* Mg at the Σ7(111) twist GB in fcc Cu, one solute atom per 1.16 nm²: GGA-PBEsol (remark: the same calculation in r2SCAN missed its lab check) segregation energy at the most stable site, relative to a substitutional site in bulk Cu (negative = favorable segregation) -0.22 eV